DFT results

Mg3Y3AuSi2 (P-62m) was studied in PBEsol, where its density equals 5.184 g cm⁻³, its mean nearest-neighbour distance equals 2.844 Å, its a-axis length equals 7.181 Å, its lattice parameter c equals 4.252 Å and its ⟨dNN⟩ (Au site, 9-fold coordination) equals 2.845 Å.
monoclinic Zn4TeSSe2 (Cm, #8) was studied in Stillinger-Weber (force field), where its vt (polycrystal) equals 2.571 km/s and its Debye temperature from elastic constants equals 298.8 K.
Within PBEsol, tetragonal Mg3Sn3S2Te4 (P4mm, #99) is found to have a V/N of 26.4 Å3/atom.
Within HSE06, triclinic CdBiAsO5 (P-1, #2) (biaxial ε∥ = -3%, (001) plane) is found to have a theoretical minimum direct energy gap of 4.574 eV.
trigonal YCuS2 (P3m1, #156) was studied in OFR2 (remark: doubtful: it includes the strain energy of another functional's geometry), where its energy difference ΔE with respect to the C2/m phase equals 6.29 meV/atom.
tetragonal Fe3TlCd2 (P4/mmm, #123) was studied in PBEsol, where its C11 equals 183.8 GPa, its C12 equals 45.94 GPa, its C13 equals 96.49 GPa, its C33 equals 127.1 GPa, its C44 equals 58.22 GPa and its Poisson's ratio (Hill) equals 0.344.
Within r²SCAN, Mn2BiSb3 (Fmm2) is found to have a V/N of 22.7 Å3/atom.
Within rev-vdW-DF2, AlB3N3As (Pm) is found to have an E_f of -0.61 eV atom⁻¹.